## CdZn3Te4 (P-43m), interstitial Na
r2SCAN+rVV10 results
ΔV_rel(Na_i): 26.1 Å^3
change in total magnetic moment of the cell on adding one Na atom: 0.00 Bohr magnetons

## RbFe₂P₂ (I4/mmm), Na interstitial (Naᵢ)
DFT-r2SCAN results
ΔV_rel(Na_i): 28.3 Å^3
change in total magnetic moment of the cell on adding one Na atom: 0.00 Bohr magnetons

## Mg₂TeSe (R3m), Na interstitial (Naᵢ)
r2SCAN+rVV10 results
ΔV_rel(Na_i): 15.0 Å^3
change in total magnetic moment of the cell on adding one Na atom: 0.00 Bohr magnetons